Crystal  Case  Method  Remark  ¹¹⁵In NQCC (C_Q) [MHz]
amorphous In-Ga oxide (In:Ga = 2:1)  In atom (bonded to 6 O at 2.10 to 2.56 Å), defect-free, quenched sample 7  LAK on r²SCAN geometries  such values missed their lab check, which had only other elements; a learned potential made the glass; the sign means little, as η is near 1  218